First-principles data

HSEsol run on TlNa2PO4 (I-42m, no. 121) finished: electron band mass = 0.65 mₑ
DFT-PBEsol run on PtBaH4 (Immm, no. 71) finished: electron band mass = 0.30 mₑ
DFT-r2SCAN run on Au2AsPO8 (C2, no. 5) finished: electron band mass = 3.02 mₑ
rev-vdW-DF2 run on ZrSe2Cl2 (C2/m, no. 12) finished: electron band mass = 0.41 mₑ
DFT-r2SCAN run on Mg4P6As12S (I-43m, no. 217) (remark: doubtful: two programs disagree under PBEsol) finished: electron band mass = 0.80 mₑ
HISS run on PbCl2F (I4/mmm, no. 139) finished: electron band mass = 0.29 mₑ
DFT-r2SCAN run on Ga2AlAu3O6 (C2/m, no. 12) finished: electron band mass = 0.45 mₑ
HSE06+D3(BJ) run on InSiS3 (C2/m, no. 12) finished: electron band mass = 0.54 mₑ
HISS+SOC run on In5As4Sb (I-4m2, no. 119) finished: electron band mass = 0.03 mₑ
DFT-PBEsol run on CsInH4 (F-43m) finished: electron band mass = 0.60 mₑ
DFT-r2SCAN run on Mg2LiInSe4 (Cm) finished: electron band mass = 0.22 mₑ
WC run on NbCaSbO6 (Cm, no. 8) finished: electron band mass = 0.72 mₑ
DFT-PBEsol run on Sr3Ra3Se2O4 (P-1, no. 2) finished: electron band mass = 0.29 mₑ
DFT-PBEsol run on ZrNiF6 (R-3, no. 148) (remark: doubtful) finished: electron band mass = 1.66 mₑ
DFT-PBEsol run on BaSr4Te5 (I4/mmm, no. 139) finished: electron band mass = 0.35 mₑ
DFT-HSE06 run on AuPO4 (I-4, no. 82) finished: electron band mass = 2.91 mₑ
DFT-r2SCAN run on Sn5SSe3Te (R3m) (remark: doubtful: the gap is so narrow that the bands may be inverted) finished: electron band mass = 0.15 mₑ
TASK run on Ga3AlZn4O10 (Fmm2, no. 42) finished: electron band mass = 0.29 mₑ
vdW-DF2 run on Mg6Ca2SrSb6 (P-31m, no. 162) finished: electron band mass = 0.31 mₑ
DFT-r2SCAN run on CdAg2SiSe4 (I-42m, no. 121) finished: electron band mass = 0.12 mₑ
DFT-r2SCAN run on Ag2CaSiSeS3 (P1, no. 1) finished: electron band mass = 0.27 mₑ
vdW-DF2 run on ZnMgSi2P4 (Cm, no. 8) finished: electron band mass = 0.36 mₑ
DFT-r2SCAN run on GaGeO3 (P-31m) finished: electron band mass = 0.29 mₑ
r2SCAN+D3(BJ)-ATM+SOC run on BiAg3K3P (R3m, no. 160) finished: electron band mass = 0.27 mₑ
rVV10 run on ScSb3Se6 (R3m) finished: electron band mass = 0.27 mₑ
DFT (LDA) run on SiGe5N8 (Cc, no. 9) finished: electron band mass = 0.32 mₑ
r2SCAN+D3(BJ) run on Cd4SbAs3Br4 (Cm, no. 8) (remark: doubtful: it relaxed to a cell whose proportions differ from the given one's by over 8%) finished: electron band mass = 0.27 mₑ
DFT-PBEsol run on SnMg2GeP4 (I-4, no. 82) (remark: doubtful) finished: electron band mass = 0.21 mₑ
HLE17 run on Cu2InPSe4 (I-42m, no. 121) finished: electron band mass = 0.42 mₑ
TASK run on LiNa2Sb (F-43m, no. 216) finished: electron band mass = 0.32 mₑ
DFT-PBEsol run on HfRhBi (F-43m) finished: electron band mass = 0.12 mₑ
DFT (LDA) run on Cd2KRbCl4Br2 (I4/mmm, no. 139) finished: electron band mass = 0.20 mₑ